Task: estimate the r2SCAN+rVV10 result for tetragonal Ga₄SnSb₂Se [I4̄2m].
Answer: G-modulus 31 GPa and elastic modulus 79 GPa

Q: What does DFT-r2SCAN give for orthorhombic Ca₃Pd₄P₄ [Pmmm]?
A: The G-modulus is 48 GPa and the elastic modulus is 124 GPa.

Task: estimate the DFT-r2SCAN result for cubic K₂B₁₂H₁₂ [Fm3̄].
Answer: G-modulus 6 GPa and elastic modulus 15 GPa

Q: What does DFT-r2SCAN give for triclinic Na₂HfSi₂O₇ [P1̄]?
A: The G-modulus is 39 GPa and the elastic modulus is 97 GPa.

Q: What does DFT-r2SCAN give for trigonal PdAs₂O₆ [P3̄1m]?
A: The G-modulus is 86 GPa and the elastic modulus is 220 GPa.

Q: What does DFT-r2SCAN give for orthorhombic ZrPt₂Cu [Pmmn]?
A: The G-modulus is 71 GPa and the elastic modulus is 190 GPa.

Task: estimate the r2SCAN+U+rVV10 result for orthorhombic LiMo₂O₄ [Imma].
Answer: G-modulus 43 GPa and elastic modulus 112 GPa

Task: estimate the r2SCAN+U result for hexagonal Zn₂V₃O₈ [P6₃mc].
Answer: G-modulus 58 GPa and elastic modulus 155 GPa

Task: estimate the DFT-r2SCAN result for orthorhombic BaZnOS [Cmcm].
Answer: G-modulus 39 GPa and elastic modulus 99 GPa

Q: What does DFT-r2SCAN give for tetragonal CoCu₈ [I4/mmm]?
A: The G-modulus is 61 GPa and the elastic modulus is 163 GPa.

Task: estimate the DFT-r2SCAN result for cubic KBaP [F4̄3m].
Answer: G-modulus 12 GPa and elastic modulus 32 GPa

Q: What does r2SCAN+rVV10 give for trigonal Ca₂SnCl₆ [P3̄1m]?
A: The G-modulus is 12 GPa and the elastic modulus is 32 GPa.

Task: estimate the DFT-r2SCAN result for orthorhombic Sr(OH)₂ [Pnma].
Answer: G-modulus 24 GPa and elastic modulus 60 GPa

Task: estimate the DFT-r2SCAN result for tetragonal CaIr₂Ge₂ [I4/mmm].
Answer: G-modulus 75 GPa and elastic modulus 189 GPa

Task: estimate the DFT-r2SCAN result for trigonal Sc₂HfN₃ [P3̄m1].
Answer: G-modulus 180.9 GPa and elastic modulus 431 GPa

Q: What does DFT-r2SCAN give for monoclinic ScIrO₄ [P2/c]?
A: The G-modulus is 74 GPa and the elastic modulus is 197 GPa.

Q: What does DFT-r2SCAN give for rhombohedral Zr₄CN₃ [R3̄m]?
A: The G-modulus is 166 GPa and the elastic modulus is 408 GPa.

Q: What does r2SCAN+U give for triclinic Li₅Mn₃Ti₂O₁₀ [P1̄]?
A: The G-modulus is 71 GPa and the elastic modulus is 178 GPa.

Q: What does r2SCAN+rVV10 give for trigonal BaAg₂S₂ [P3̄m1]?
A: The G-modulus is 19 GPa and the elastic modulus is 52 GPa.

Q: What does DFT-r2SCAN give for LaPt6Ga4 [P-6m2]?
A: The G-modulus is 45 GPa and the elastic modulus is 125 GPa.

Q: What does DFT-r2SCAN give for hexagonal MnAl₅ [P6̄2m]?
A: The G-modulus is 57 GPa and the elastic modulus is 138 GPa.

Task: estimate the r2SCAN+U result for orthorhombic BaVOF₄ [Fdd2].
Answer: G-modulus 25 GPa and elastic modulus 64 GPa

Task: estimate the r2SCAN+rVV10 result for CsSc2F7 [Cmmm].
Answer: G-modulus 45 GPa and elastic modulus 116 GPa

Task: estimate the DFT-r2SCAN result for calcite-type FeBO₃.
Answer: G-modulus 102 GPa and elastic modulus 260 GPa
Experimentally, it has a shear modulus of 115.1 GPa (trigonal, 298 K, Hill average of single-crystal stiffnesses, Brillouin scattering).

Q: What does r2SCAN+U give for monoclinic AgCu₂F₆ [C2/m]?
A: The G-modulus is 23 GPa and the elastic modulus is 61 GPa.

Q: What does r2SCAN+U give for tetragonal Sr₃TiVO₇ [I4mm]?
A: The G-modulus is 86 GPa and the elastic modulus is 216 GPa.

Q: What does DFT-PBEsol give for La3Co [Pnma]?
A: The G-modulus is 14 GPa and the elastic modulus is 39 GPa.

Task: estimate the DFT-r2SCAN result for monoclinic LaNb₇O₁₂ [P2₁/c].
Answer: G-modulus 96 GPa and elastic modulus 244 GPa

Q: What does r2SCAN+U give for monoclinic KNi₃(PO₄)(P₂O₇) [P2₁/c]?
A: The G-modulus is 51 GPa and the elastic modulus is 128 GPa.

Task: estimate the r2SCAN+rVV10 result for tetragonal Ag₂CuVTe₄ [P4̄2m].
Answer: G-modulus 12 GPa and elastic modulus 30 GPa

Q: What does r2SCAN+rVV10 give for Ba3(PO4)2 [R-3m]?
A: The G-modulus is 42 GPa and the elastic modulus is 108 GPa.

Q: What does DFT-r2SCAN give for monoclinic TiNb₂C₃ [C2/c]?
A: The G-modulus is 215 GPa and the elastic modulus is 520 GPa.